First-principles data

(Y, Al) co-substituted perovskite SrTiO$_3$ (2 Y on Sr sites and 2 Al on Ti sites per 8 formula units), one SQS supercell relaxed to zero stress, P1 symmetry
functional: r²SCAN+rVV10
remark: not checked against measurements
average Al bond length: 1.921 Å
minimum Al bond distance d$_{min}$: 1.904 Å
CN_eff(Al): 6
largest Al displacement magnitude u$_{max}$ from ideal positions: 0.05 Å
largest O displacement magnitude u$_{max}$ from ideal positions: 0.53 Å